Calculated properties

Formula	Space group	Case	Theory	Remark	Local magnetic moment on the Pb atom in charge state +3, within its PAW sphere [Bohr magnetons]	Local magnetic moment on the Pb atom in charge state -1, within its PAW sphere [Bohr magnetons]
HfSiO4	I41/amd	Pb on Si's site	r2SCAN	this charge state isn't settled	0.00	0.25